Calculated properties

compound; symmetry; case; functional; remark; result; lab value
In1 Nb1 S2; P-6m2; -; PBEsol+DMFT; -; "maximum dynamically screened moment of a d shell in the paramagnetic state 0.089 μ_B; instantaneous d-shell moment (maximum over sites) 1.677 μ_B; mass enhancement m*/m 1.057"; -
Mn1 Nb1 Ru1 Ti1; P4mm; -; GGA-PBEsol; doubtful; average Fermi velocity 4.129 10⁵ m/s; -
SrZnOTe; Cmc21; (100) surface, 8.5 Å film; r²SCAN; -; calculated bandgap 2.7 eV; -
Ag2 Al2 Cd1 Hg3 S8; C2; -; PET-OMat-S (machine-learned potential); -; formation energy from the elements -0.5 eV atom⁻¹; -
Zn2SeTe; Cm; (010) surface, 4.1 Å film; HSE; -; calculated minimum direct band gap 3.316 eV; bulk ZnSe0.5Te0.5 (alloy, F-43m): band gap 2.3 eV
Ag1 In1 Ir1 Mg1; F-43m; -; OFR2; doubtful: it includes the strain energy of another functional's geometry; formation energy from the elements -0.2 eV atom⁻¹; -
Ta2O5 (tantalum pentoxide); C2/m; -; HSE; -; calculated bandgap 4.7 eV; Ta2O5 (phase not stated): band gap 4.0 eV (n-type)
As1 Cd1 Ga1 S1; R3m; -; PET-MAD-S 1.6 (machine-learned potential); without LO-TO splitting; highest optical phonon frequency at Γ 301 cm⁻¹; -
SiO2; C2/c; Re substituting for Si (site 1 of 2), 1 in 18; MS0; -; "net spin magnetic moment per cell 1.001 μ_B; max. atomic spin moment m_s 0.777 μ_B"; -
Ge2 Sn1; I-4m2; (100) surface, 6.3 Å film, hydrogen-capped; HSE; -; ionisation energy 4.8 eV; -
Ge2 Mn1; I4/mcm; -; r²SCAN; -; volume 15 Å3/atom; -
CaAu4Ag2; I4/mmm; -; HSE; -; D(E) averaged from about 0.2 eV below to about 0.2 eV above E_F 0.263 states/eV per atom; -
Au1 Br4 Fr5; I4/mmm; (100) surface, 5.2 Å film; HSE; -; "average nearest-neighbour interatomic distance 3.526 angstrom; slab thickness between the outermost nuclei 2.473 angstrom; minimum interatomic distance 3.517 angstrom"; -
linzhiite (iron disilicide); -; (001) surface, 20.4 Å film; r²SCAN; -; surface energy γ 2.3 J m⁻²; -
Ga1 Pt1 Sr1; P-6m2; -; GGA-PBEsol; -; bulk modulus K 68 GPa; -
NaAlI4 (sodium tetraiodoaluminate); I-4; (100) surface, 7.1 Å film; GGA-PBEsol; -; electron affinity (EA) 2.6 eV; -
Al1 O6 Ta1 Zr1; P4_2nm; -; r²SCAN; -; formation energy from the elements -3.3 eV atom⁻¹; -
Ba2 Pd1 Te1; Imma; -; GGA-PBEsol; -; volume 38 Å3/atom; -
C1 V3; Pmmn; (100) surface, 10.4 Å film; GGA-PBEsol; -; D(E) averaged from about 0.2 eV below to about 0.2 eV above E_F 1.128 states/eV per atom; -
Mg1 S2 Zn1; Pmn2_1; Cd incorporated on the Zn sublattice (CdZn), 1 in 16; DD-RSH-CAM; -; "calculated widest gap in the density of states around E_F 4.680 eV; calculated highest occupied to lowest unoccupied eigenvalue gap 4.680 eV"; -
Al6 Co1 La1; P4/mmm; Ge incorporated on the Al sublattice (GeAl) (5-fold site), 1 in 24; SCAN+rVV10; doubtful: it includes the strain energy of another functional's geometry; substitution energy -0.7 eV; -
Al4 Co3 Cu1; P2/m; (110) surface, 4.6 Å film; r2SCAN+rVV10; -; "D(E) averaged from about 0.2 eV below to about 0.2 eV above E_F 0.447 states/eV per atom; spin polarization near the Fermi level -19.88 %; max. atomic spin moment m_s 0.973 μ_B"; -
Cl3 Li6 N1; P-3m1; (11-20) surface, 7.2 Å film; GGA-PBEsol; -; ionisation energy 3.5 eV; -
Mg4 Sr1; I4/m; (110) surface, 15.2 Å film; HISS; -; WF 3.7 eV; -
F8 Ni1 Y2; C2/m; (110) surface, 16.5 Å film; SOGGA; -; electron affinity (EA) 4.2 eV; -
C2 Ti2 W1; R3m; Hf incorporated on the Ti sublattice (HfTi) (3-fold site), 1 in 14; r²SCAN; -; "lattice constant a 3.045 angstrom; length of lattice vector c 21.91 angstrom; average distance from the dopant site to its 3 nearest neighbors 2.187 angstrom; ΔV/V (per-atom volumes) 1.181 %"; -
Cd1 Mg1 Te2; Pmn2_1; neutral Mg-on-Cd antisite (MgCd), 32-atom cell; r²SCAN; -; "average nearest-neighbor outward relaxation at the defect site -0.038 angstrom; largest atomic shift in the host crystal 0.043 angstrom"; -
Ag1 K1 O2; Pmmm; neutral vacancy on the O sublattice (VO), 32-atom cell; HSEsol; -; "calculated widest gap in the density of states around E_F 1.337 eV; calculated highest occupied to lowest unoccupied eigenvalue gap 1.337 eV"; -
H2 S1 Se1 Y2; P-3m1; -; WC; doubtful: it includes the strain energy of another functional's geometry; formation energy from the elements -1.6 eV atom⁻¹; -
Ag1 In1 Se3 Sn1; Cmcm; (010) surface, 13.4 Å film; LDA; -; calculated bandgap 0.8 eV; -
Co1 Ni2 Pd1; P-6m2; Cu incorporated on the Pd sublattice (CuPd), 1 in 9; GGA-PBEsol; doubtful; net spin magnetic moment per cell 29.73 μ_B; -
AlB2-type vanadium diboride; -; Hf incorporated on the vanadium sublattice (Hf_V), 1 in 8; LDA; doubtful: it includes the strain energy of another functional's geometry; substitution energy 0.0 eV; -